Simulation summary

* TiHf$_{2}$TaSe$_{8}$ [No. 12], P replacing Se (next to 1 Hf and 2 Ta), sublattice concentration 1/24: HISS density of states within about 0.4 eV of the Fermi energy 0.237 states/eV per atom
* η2-AlCu, Ga replacing Cu (site 2 of 3), with 10% gallium: r2SCAN a 11.99 angstrom, unit cell dimension b 4.079 angstrom, lattice parameter c 6.953 angstrom, average distance from the dopant site to its 11 nearest neighbors 2.641 angstrom, volumetric strain based on volume per atom 2.273 %
* Rb$_{2}$TeO$_{2}$F$_{4}$ [No. 12], (110) face, t$_{film}$ = 15.6 Å: r2SCAN+D4 electron affinity χ 1.99 eV
* CaCo$_{2}$B$_{2}$N [No. 139], (100) face, t$_{film}$ = 3.4 Å: PBEsol+SOC density of states within about 0.2 eV of the Fermi energy 0.798 states/eV per atom, maximum local spin moment 0.829 μB, largest orbital moment magnitude on any atom 0.067 μB
* trigonal HfZrTiS6 [#156], nitrogen substituting for sulfur (site 1 of 6), 1/24 substitution: DD-r2SCANH (remark: doubtful) calculated maximum gap around the Fermi energy 0.574 eV, net spin magnetic moment per cell 0.500 μB, maximum local spin moment 0.111 μB
* V$_{2}$NbTa$_{2}$C$_{5}$ [No. 166], neutral Nb-on-vanadium antisite defect, 40-atom supercell, elemental reference states: PBEsol formation enthalpy -0.10 eV
* Sr$_{2}$InSbO$_{6}$ [No. 12], F replacing O (3-fold site), sublattice concentration 1/18: PBEsol substitutional energy -0.19 eV
* fluorite-type PtSn2 [Fm-3m], Y substituting for Pt, 1 in 8: MACE-MPA-0 (machine-learned potential) substitutional energy 1.83 eV
* Ti$_{3}$Ru$_{2}$Cu [No. 123], Au replacing Cu, sublattice concentration 1/4: optB88-vdW (remark: doubtful: it includes the strain energy of another functional's geometry) substitutional energy -0.53 eV
* B19 TiAu [Pmma], (100) surface, 9.2 Å film: HSE12s (remark: doubtful: the cells may be in different spin or electronic states, so their differences needn't come from the stated change) density of states within about 0.2 eV of the Fermi energy 0.591 states/eV per atom, spin polarisation near the Fermi level 15.09 %, maximum local spin moment 1.652 μB
* Nb$_{3}$W [No. 166], (0001) face, t$_{film}$ = 3.7 Å: r2SCAN+SOC workfunction 3.72 eV
* InNiGe [No. 216], neutral Ni-on-Ge antisite defect, periodic cell with 24 atoms: HSE06 density of states within about 0.4 eV of the Fermi energy 0.368 states/eV per atom
* WMoS4 [Cmm2]: PBEsol+DMFT largest long-lived d-shell local moment in the paramagnetic state 0.038 μB, largest instantaneous d-electron local moment 1.720 μB
* Hf3TiS4Se4 [Cm]: PET-OMAD-S+D3(BJ) (machine-learned potential) formation energy -1.44 eV/atom
* FeAsTe [P21/c], (010) surface, 12.1 Å film: PBEsol valence band maximum below the vacuum level 5.03 eV
* Mg$_{2}$RuIn [No. 194], Cd replacing In, sublattice concentration 1/8: HSE06 substitutional energy 0.68 eV